| Compound | System | Method | Minimum Sn-Mo distance between adsorbate Sn and surface Mo [Å] |
|---|---|---|---|
| SnCl4/Mo(110), clean surface | coverage 0.89 per nm², reacted: split into Sn (on Mo) and 4 × Cl (on Mo), 4 Sn-Cl bonds opened | rev-vdW-DF2 | 2.75 |